{"formula": "cubic perovskite CaCsBr3", "sg": "Pm-3m", "xc": "r²SCAN", "volume [Å³/atom]": 37.3}
{"formula": "MnFeCaGe2", "sg": "I-4m2", "xc": "PET-OMat-S (machine-learned potential)", "volume [Å³/atom]": 17.1}
{"formula": "H4GeNCl3", "sg": "R3", "case": "at 2 GPa", "xc": "HSE06+D3", "volume [Å³/atom]": 15.5}
{"formula": "AlAuScLi", "sg": "F-43m", "xc": "MS2", "volume [Å³/atom]": 16.4}